First-principles data

| compound | symmetry | method | ΔHf [eV atom⁻¹] |
|---|---|---|---|
| SrPb2(BO3)2 | P-3 | r²SCAN+rVV10 | -2.31 |